Computed values

| compound | space group | system | theory | remark | result | experimental value |
|---|---|---|---|---|---|---|
| CaV2O6 | C2/m | - | PET-OMat-S (machine-learned potential) | - | V/N 15.9 Å^3/atom | - |
| Zn2SiO4 | I-42d | Ag substituting for Zn, 1 in 8 | PBE+D3 | - | calculated widest DOS gap near the Fermi level EF 1.952 eV; calculated E_LUMO − E_HOMO 0.246 eV | undoped Zn2SiO4 (willemite, R-3): band gap = 5.4 eV |
| tetragonal TiNbCuAl5 | P4/mmm | neutral Nb-on-Ti antisite defect, simulation box of 32 atoms | r2SCAN | - | average outward displacement of the defect's nearest neighbors 0.007 Å; maximum atomic displacement in the host lattice 0.043 Å | - |
| orthorhombic ordered Sn0.5Ge0.5Te | Pmn21 | - | LDA (VWN) | - | D(E) averaged from about 0.4 eV below to about 0.4 eV above EF 0.089 states/eV per atom | - |
| trigonal ordered GaTe0.5Se0.5 | P-3m1 | freestanding sheet, 1 ML | optB86b-vdW | doubtful | electron affinity (EA) 4.01 eV | - |
| orthorhombic La3ScGe4Si4 | C222 | - | PBE | - | calculated VBM–CBM gap 0.00 eV | - |
| rhombohedral ordered CdS0.2Te0.8 | R3m | - | Stillinger-Weber (force field) | - | V/N 32.0 Å^3/atom | - |
| BaSrTiSnO6 | F-43m | - | rigid-ion Morse (force field) | - | θD^el 537.4 K | - |